Computed values

- rhombohedral BiCoS2 (R-3m): DFT-r2SCAN Bader partial charge averaged over Bi sites 0.45 e, Bader partial charge averaged over Co sites 0.81 e, Bader partial charge averaged over S sites -0.63 e
- monoclinic Ca2Au2Al (C2/m): DFT-r2SCAN Bader partial charge averaged over Ca sites 1.40 e, Bader partial charge averaged over Au sites -2.06 e, Bader partial charge averaged over Al sites 1.33 e
- triclinic CaSi2B2O8 (P-1): DFT-r2SCAN Bader partial charge averaged over Ca sites 1.66 e, Bader partial charge averaged over Si sites 3.33 e, Bader partial charge averaged over B sites 2.43 e, Bader partial charge averaged over O sites -1.65 e
- Ag2CoScF7 (Imma): r2SCAN+U Bader partial charge averaged over Ag sites 0.81 e, Bader partial charge averaged over Co sites 1.56 e, Bader partial charge averaged over Sc sites 2.25 e, Bader partial charge averaged over F sites -0.78 e
- orthorhombic Ca2CuN (Cmcm): DFT-r2SCAN Bader partial charge averaged over Ca sites 1.38 e, Bader partial charge averaged over Cu sites -0.76 e, Bader partial charge averaged over N sites -1.99 e
- monoclinic MgPdCm2O6 (P21/c): DFT-r2SCAN Bader partial charge averaged over Mg sites 1.75 e, Bader partial charge averaged over Pd sites 1.46 e, mean net atomic charge of curium from Bader analysis 2.13 e, Bader partial charge averaged over O sites -1.24 e
- CdInIBr4 (C2/m): r2SCAN+rVV10 Bader partial charge averaged over Cd sites 0.93 e, Bader partial charge averaged over In sites 1.45 e, Bader partial charge averaged over I sites -0.37 e, Bader partial charge averaged over Br sites -0.50 e
- triclinic C11H11ClN5O7Re (P-1): r2SCAN+rVV10 Bader partial charge averaged over Re sites 1.60 e, Bader partial charge averaged over C sites 0.50 e, Bader partial charge averaged over O sites -1.12 e, Bader partial charge averaged over N sites -0.96 e, Bader partial charge averaged over H sites 0.20 e, Bader partial charge averaged over Cl sites 3.30 e
- orthorhombic Sc5Ni2 (Ibam): DFT-r2SCAN Bader partial charge averaged over Sc sites 1.22 e, Bader partial charge averaged over Ni sites -3.06 e
- monoclinic NbAs2 (niobium diarsenide) (C2/m): DFT-r2SCAN Bader partial charge averaged over Nb sites 1.29 e, Bader partial charge averaged over As sites -0.65 e
- CsSr2BiO5 (Immm): DFT-r2SCAN Bader partial charge averaged over Cs sites 0.82 e, Bader partial charge averaged over Sr sites 1.60 e, Bader partial charge averaged over Bi sites 2.53 e, Bader partial charge averaged over O sites -1.31 e
- orthorhombic Cu2Au5Al (Pbam): DFT-r2SCAN Bader partial charge averaged over Cu sites 0.37 e, Bader partial charge averaged over Au sites -0.55 e, Bader partial charge averaged over Al sites 2.00 e
- Cs3VS4 (Pnma): r2SCAN+rVV10 Bader partial charge averaged over Cs sites 0.81 e, Bader partial charge averaged over V sites 1.62 e, Bader partial charge averaged over S sites -1.01 e
- CaPdP (P-6m2): DFT-r2SCAN Bader partial charge averaged over Ca sites 1.46 e, Bader partial charge averaged over Pd sites -0.59 e, Bader partial charge averaged over P sites -0.86 e
- cubic Ni2FeS4 (Fd-3m): DFT-r2SCAN Bader partial charge averaged over Ni sites 0.80 e, Bader partial charge averaged over Fe sites 1.10 e, Bader partial charge averaged over S sites -0.67 e
- Zr4NS5 (C2/m): DFT-r2SCAN Bader partial charge averaged over Zr sites 1.97 e, Bader partial charge averaged over N sites -2.00 e, Bader partial charge averaged over S sites -1.17 e